First-principles data

[PBEsol] H-covered Si(001)-2×1, band of the twist of BH2 bonded to Ge and Si (mixed with the Ge-B stretch of BH2 bonded to Ge and Si; the higher in wavenumber of 2 such; one mode per cell) at the reacting site after the step BH3(g) + H* → BH2* + H2(g) (at a surface Ge atom next to Si), 2.4 nm² cell (remark: not checked against measurements; the product may have lower forms): infrared intensity (per cell, field normal to the surface) = 0.3 km/mol